Computed values

PBEsol gives Si on W's site at the ⟨100⟩ edge dislocation in W (space group Im-3m) (Burgers vector ⟨100⟩, line along ⟨011⟩, glide plane (011), one defect per 8.9 Å of line) a distance from Si to its nearest atom (in the bulk) of 2.73 Å and a Löwdin charge of Si (in the bulk) of -0.28 e. RPBE predicts that substitutional Si on the Ni site at the 1/2⟨110⟩ edge dislocation in nickel (space group #225) (b = 1/2⟨110⟩, ξ ∥ ⟨112⟩, (111) glide plane, defect repeated periodically every 8.7 Å along the line) has a distance from Si to its nearest atom (at the core) of 2.33 Å, a Löwdin charge of Si (at the core) of -0.63 e, a Hirshfeld moment of Si (at the core) of 0.05 μB, a distance of its best site from the core's centre of 3.7 Å and an excess Voronoi volume of its best site in the clean core of -2.6 %. PBEsol gives Si_Zr at the prismatic ⟨a⟩ edge dislocation in zirconium (space group #194) (slip vector 1/3⟨11-20⟩, slip plane (1-100), dislocation line parallel to [0001], linear defect density 1 per 10.2 Å) a distance from Si to its nearest atom (at the core) of 2.74 Å, a Löwdin charge of Si (at the core) of -0.41 e, a distance of its best site from the core's centre of 1.8 Å and an excess Voronoi volume of its best site in the clean core of -4.2 %. r2SCAN predicts that Si dopant on the C lattice site at the Shockley partial with 30° between its line and Burgers vector in carbon (space group #227) (Burgers vector 1/6⟨112⟩, line along ⟨110⟩, glide plane (111), core structure: glide set, with its core atoms paired along the line, one defect per 10.1 Å of line) has a distance from Si to its nearest atom (in the bulk, charge 0) of 1.72 Å, a Löwdin charge of Si (in the bulk, charge 0) of 1.27 e and a relaxation volume (in the bulk, charge 0) of 9.0 Å³.